First-principles data

Q: What does r2SCAN give for an O atom (bonded to 2 In and 1 Zn; to 2 In and 2 Zn without the defect; 2.71 Å from the defect) at interstitial H (charge -1; as a hydroxyl; nearest metals Ga at 2.4 Å, Zn at 2.5 Å, Ga at 2.6 Å, Zn at 2.6 Å and Zn at 3.0 Å) in low-density amorphous InGaZnO₄ (5.24 g/cm³) (remark: such values missed their lab check; a learned potential made the glass; metals trap two of the electrons, and in HSE06 such forms are almost never as stable as charge +1; includes a lasting rearrangement of the glass)?
A: The NQCC C_Q for ¹⁷O is 3.98 MHz and the EFG asymmetry parameter η is 0.47.

Q: What does r2SCAN ΔSCF on HSE06 geometries give for an added O atom (bonded to 1 H at 0.97 Å and 1 Si at 1.59 Å with an angle of 122°; 3.9 Å into the amorphous Si2N2O from the interface) at a Si dangling bond (backed by two N and one O) with added OH (charge 0; 3.9 Å into the amorphous Si2N2O from the interface) in a stack of Si₂N₂O on (001) silicon (remark: atoms' shifts narrowly missed their lab check; one small model of the interface)?
A: The ΔBE(O 1s) vs. the interior mean of defect-free amorphous Si₂N₂O is 0.23 eV.

Task: estimate the LAK on r2SCAN geometries result for a Ga atom (bonded to 5 O; to 4 O without the defect; 3.70 Å from the defect) at an O vacancy (charge +2; the missing O was bonded to 1 In and 2 Ga; nearest metals Ga at 1.7 Å, Ga at 2.1 Å, In at 2.8 Å, Zn at 3.0 Å and Ga at 3.4 Å) in amorphous In-Ga-Zn-O (In:Ga:Zn = 1:4:1) (remark: such values missed their lab check; a learned potential made the glass).
Answer: ⁷¹Ga quadrupolar coupling constant C_Q -9.0 MHz

Task: estimate the PBEsol result for ZrO₂:Mn (Pca2₁, 9.38% cation-site substitution, 4.69% of O sites vacant for charge balance) (stress-free, one quasi-random Zr29Mn3O61 cell, uniform polarization reversal with oxygen crossing the cation planes, through Pbcm) (remark: the same calculation in r2SCAN+rVV10 missed its lab check; a more distorted form of the stress-free polar phase is lower; real films switch at far lower fields).
Answer: forward intrinsic coercive field (maximum-slope estimate from the switching path) 16.9 MV/cm and backward-switching intrinsic Ec, from the steepest gradient of the energy–polarization path 11.7 MV/cm

Task: estimate the r2SCAN with a full core hole result for an O atom (neighbours Zn at 1.95 Å (which has 4 O), Zn at 1.98 Å (4 O), Zn at 1.99 Å (3 O), Zn at 2.00 Å (4 O); 2.34 Å from the defect) at an O vacancy (charge 0; the missing O was bonded to 1 In and 3 Zn; nearest metals In at 1.5 Å, Zn at 1.8 Å, Zn at 1.9 Å, Zn at 2.6 Å and Zn at 3.0 Å) in amorphous In-Ga-Zn-O (In:Ga:Zn = 5:1:6) (1 eV broadening, energy scale calibrated to ZnO's measured peak) (remark: such values missed their lab check; a learned potential made the glass).
Answer: oxygen K-edge XAS onset (0.25 Mb cross-section threshold) 531.75 eV, O K-edge XAS centroid (528–548 eV) 538.50 eV, E_peak (O K-edge XAS, peak 1 of 2) 535.9 eV and absorption peak position E_peak at the O K edge (peak 2 of 2) 540.9 eV

Q: What does LDA give for Hf₀.₅Zr₀.₅O₂:Al (Pca2₁, 6.25% cation-site substitution, 1.56% of O sites vacant for charge balance) (clamped to the polar phase's (111) plane at 0% biaxial strain, in its own lowest orientation, one quasi-random Hf15Zr15Al2O63 cell) (remark: not checked against measurements)?
A: The shortest axis of the pseudocubic unit cell is 4.983 Å, the middle pseudocubic lattice parameter is 4.993 Å and the maximum pseudocubic lattice parameter is 5.178 Å.

Task: estimate the r2SCAN-D4//PBE0-D3(BJ) result for the gas-phase reaction Al(CH3CH(CH2)CH3)3 → AlH(CH3CH(CH2)CH3)2 + CH3C(CH2)CH3 (remark: the same calculation in ωB97M-V missed its lab check on main-group barriers; the saddle lies below the separated products).
Answer: activation enthalpy ΔH‡ at 298 K, one step 86.5 kJ mol⁻¹

Task: estimate the harmonic transition-state theory on rev-vdW-DF2 result for the reaction RhCl(PF₃)₂* + Si* → Rh(PF₃)₂* + SiCl* on Rh(111) precovered with 10.2 Si per nm² (1.57 nm² cell) (remark: this method missed its lab check on clean surfaces' barriers; an adsorbed state may be short-lived; it may split as it lands; the surface itself rearranges; the barrier may be too low, as DFT didn't follow the whole path; may be too fast, as any rise to the separated fragments isn't counted).
Answer: log10 of the forward rate constant in s⁻¹ at 200 °C, per site at unit coverages 8.0, log10 of the forward rate constant in s⁻¹ at 300 °C, per site at unit coverages 8.8 and log10 of the forward rate constant in s⁻¹ at 400 °C, per site at unit coverages 9.4

Q: What does r2SCAN+rVV10 give for the reaction In(NMe2)* + 2 F* → In vacancy + InF2(NMe2)(g) at a top In atom (originally bonded to 3 O and 3 F) on F-terminated bixbyite In₂O₃(111) (3.4 F nm⁻²) (1.78 nm² cell) (remark: not checked against measurements)?
A: The desorption energy (E_des) of the etch product is 6.23 eV.

Task: estimate the r2SCAN on r2SCAN+rVV10 geometries result for a Cr atom (bonded to 2 O and 2 Cl) of gaseous dichlorodioxochromium (CrO2Cl2) (isolated molecule).
Answer: ground-state QTAIM charge of Cr 1.95 e and Bader charge on Cr in the core-hole state, including the charge of the hole 1.70 e

Q: What does PBEsol ΔSCF on r2SCAN+rVV10 geometries give for a surface Ru atom (bonded to 9 Ru, and to Cl of the adsorbate; 1.2 Å below the adsorbate-free surface's top heavy atom; one of 2 alike) beside the adsorbed product of the step MoO2Cl2 → MoO2Cl* + Cl* on Ru(0001), with a quarter layer of O in hcp hollows (2×2) (coverage 0.99 per nm²) (remark: its lab check passed, but had no case like this; the product may have lower forms)?
A: The Ru 3d5/2 core-electron binding energy (CEBE) from EF on a scale anchored to one measured line is 279.62 eV and the Ru 3d5/2 binding energy shift relative to the substrate peak is -0.38 eV.

Q: What does r2SCAN molecular dynamics give for one impact of a neutral 50 eV Ar atom on initially bare Cu(111), after adding 9.1 Cl per nm² (incident along the normal, aimed at a point 0.1 Å from the middle of the widest gap between the top atoms, on a line that passes 0.09 Å from Cu 0.5 Å below the top and 1.39 Å from Cu 2.5 Å below the top, slab at 0 K, depths below the host's highest atom, negative above it) (remark: the pseudopotentials make the closest collision's repulsion too high; one trajectory, not a mean)?
A: The distance from the impinging particle to its closest neighbor after 31.4 fs of simulation time is 2.56 Å, the distance from the impinging particle to its closest neighbor after 45.6 fs of simulation time is 2.89 Å, the distance from the impinging particle to its closest neighbor after 59.4 fs of simulation time is 2.95 Å, the distance from the impinging particle to its closest neighbor after 72.6 fs of simulation time is 3.15 Å, the distance from the impinging particle to its closest neighbor after 85.7 fs of simulation time is 3.48 Å and the distance from the impinging particle to its closest neighbor after 98.6 fs of simulation time is 3.88 Å.